Within r²SCAN, Sc2WRuC3 (Cm) is found to have a nearest neighbours (Ru–C) of 1.99 Å, a nearest neighbours (W–C) of 1.99 Å and a nearest neighbours (Sc–C) of 2.27 Å.

Within r²SCAN, Sn2In3PtSc3 (P-62m, hexagonal) is found to have a nearest neighbours (Pt–In) of 2.77 Å, a nearest neighbours (In–Sn) of 2.86 Å and a nearest neighbours (Sc–Pt) of 2.87 Å.

HfCuF6 (C2/m, monoclinic) was studied in r2SCAN+U, where its nearest neighbours (Cu–F) equals 1.90 Å and its nearest neighbours (Hf–F) equals 1.99 Å.

NbZrBa2O6 (Fm-3m, cubic) was studied in r²SCAN, where its nearest neighbours (Nb–O) equals 2.04 Å, its nearest neighbours (Zr–O) equals 2.12 Å and its nearest neighbours (Ba–O) equals 2.94 Å.

PtIrFe2 (P4/mmm, tetragonal) was studied in r²SCAN, where its nearest neighbours (Fe–Ir) equals 2.60 Å and its nearest neighbours (Fe–Pt) equals 2.68 Å.

TcAg2F7 (C2/c, monoclinic) was studied in r²SCAN, where its nearest neighbours (Tc–F) equals 1.93 Å and its nearest neighbours (Ag–F) equals 2.42 Å.

Mg4InGa3 (P4/mmm) was studied in r²SCAN, where its nearest neighbours (Mg–Ga) equals 2.90 Å and its nearest neighbours (Mg–In) equals 3.00 Å.

Within r²SCAN, Pd7LaO12 (Im-3, cubic) is found to have a nearest neighbours (Pd–O) of 2.00 Å and a nearest neighbours (La–O) of 2.63 Å.